{"formula": "Si2GeO6", "sg": "C222", "xc": "DFT-PBE", "remark": "doubtful: it includes the strain energy of another functional's geometry", "E_mix (ref. SiO2 and GeO2, both P6222) [meV atom⁻¹]": 4.747}